crystal, symmetry, system, theory, remark, result
NiPdPt6Ge4, Pm, -, SOGGA, doubtful: it relaxed to a cell whose proportions differ from the given one's by over 8%, electronic density of states near the Fermi level (within about 0.4 eV) 0.350 states/eV per atom; enthalpy of mixing ΔH_mix from the Pmc21 end members PdPt3Ge2 and NiPt3Ge2 3.728 meV atom⁻¹
Fe6Co3Pt4Ni3, Cmmm, "aluminum atom occupying an iron lattice site (AlFe) (next to 2 Co, 4 Fe, 2 Ni and 4 Pt), 1-in-12 replacement", hybrid DFT (HSE06), -, electronic density of states near the Fermi level (within about 0.4 eV) 0.275 states/eV per atom; spin polarization near the Fermi level -41.12 %; total spin magnetic moment of the cell 54.92 Bohr magnetons; max. atomic spin moment ms 3.449 Bohr magnetons
Fe4CoPt3, C2/m, "silver atom occupying a platinum lattice site (AgPt) (next to 4 Co and 8 Fe), 1-in-12 replacement", DFT (r2SCAN), "doubtful: the cells may differ in a second way, such as a distortion that only some of them made, so their differences needn't come from the stated change", electronic density of states near the Fermi level (within about 0.4 eV) 0.566 states/eV per atom; spin polarization near the Fermi level -55.95 %; total spin magnetic moment of the cell 60.95 Bohr magnetons; max. atomic spin moment ms 3.282 Bohr magnetons
HfTiIr4Zn2, P4/mmm, "neutral Zn vacancy (site 1 of 2), 32-atom cell", hybrid DFT (HSE06), -, electronic density of states near the Fermi level (within about 0.4 eV) 0.196 states/eV per atom
corundum-type Ti2O3, R-3c, "Pb substituting for Ti, 1 in 16", HISS, -, electronic density of states near the Fermi level (within about 0.4 eV) 0.054 states/eV per atom
Hf2Ta2TeS3Se4, Cm, -, HSE06+D3(BJ), -, electronic density of states near the Fermi level (within about 0.4 eV) 0.286 states/eV per atom
ZrNi2Si2, I4/mmm, -, HISS, -, electronic density of states near the Fermi level (within about 0.4 eV) 0.341 states/eV per atom
Y4AlS3, Cmmm, -, HISS, -, electronic density of states near the Fermi level (within about 0.4 eV) 0.280 states/eV per atom
ZrTi2NbN4, P4mm, -, DFT (r2SCAN), -, electronic density of states near the Fermi level (within about 0.4 eV) 0.422 states/eV per atom
MgIr3, I4/mmm, "neutral hydrogen interstitial (H_i), 32-atom host supercell", r²SCAN+SOC, -, electronic density of states near the Fermi level (within about 0.4 eV) 0.618 states/eV per atom
Ba3Sr2Pd, Immm, -, hybrid DFT (HSE06), -, electronic density of states near the Fermi level (within about 0.4 eV) 0.858 states/eV per atom
TiCo, Pm-3m, "nickel atom occupying a cobalt lattice site (NiCo), 1-in-16 replacement", DFT (r2SCAN), doubtful, electronic density of states near the Fermi level (within about 0.4 eV) 0.664 states/eV per atom; spin polarization near the Fermi level 50.14 %; total spin magnetic moment of the cell 11.88 Bohr magnetons; max. atomic spin moment ms 1.403 Bohr magnetons